Calculated properties

Li2Ca2BN3 (P6_3/mmc, hexagonal) by r²SCAN => atomic volume 14.3 Å³ per atom
SrBiO2Br (Cmcm, orthorhombic) by HSE06 => calculated Eg (direct) 4.56 eV
YZnPSe (P63mc) by r2SCAN+rVV10 => calculated Eg (direct) 2.19 eV
Zn2Ni3TeO8 (R-3m, rhombohedral) by r²SCAN => calculated band gap Eg 0.45 eV
TiCuAl (Cmcm, orthorhombic) by GGA-PBE => net magnetization 0.36 μB per atom
Ba2SrCr2O8 (P1) by r2SCAN+U fit to orders => magnon bandwidth from energy mapping 25 meV, Weiss constant from a fit to ordered spin states 27 K, spin-wave stiffness D from energy mapping 43 meV Å²
La2Rh3Ga (R-3m, rhombohedral) by r²SCAN => E_f -0.86 eV per atom
SrRhO3 (Imma, orthorhombic) by r²SCAN => density ρ 6.53 g cm⁻³, decomposition energy (negative if stable) 27 meV per atom, cohesive energy 4.98 eV per atom, N(EF) 0.42 per eV per atom
FeOsCl8 (Immm, orthorhombic) by r2SCAN with spin-orbit coupling, self-consistent => self-consistent r2SCAN magnetocrystalline anisotropy constant K 3.38 MJ/m³, MAE per magnetic atom (r2SCAN, self-consistent) 2.498 meV
Cs2Co2O3(O2) (P2_1/c, monoclinic) by r2SCAN+U => maximum magnetic moment on an individual atom 2.66 μ_B, magnetic polarization J 0.00 T, energy by which FM order is favored over the best competing order -285 meV per magnetic atom
Ba4SnTeS4 (P21/m) by r²SCAN => density ρ 4.63 g cm⁻³, cohesive energy 4.53 eV per atom
LaCu3Al4O12 (Im-3, cubic) by r²SCAN => E_f -2.37 eV per atom